DFT results

Cr3O5 [Cmcm], (100) surface
functional: r²SCAN
work function φ: 4.7 eV

Th2MoN3 [Immm], (001) surface
functional: r²SCAN
work function φ: 2.0 eV

MnAg3Au2 [C2/m], (310) surface
functional: r²SCAN
work function φ: 4.5 eV

Pt2AlGe [P2_1/c], (100) surface
functional: GGA-PBEsol
work function φ: 4.7 eV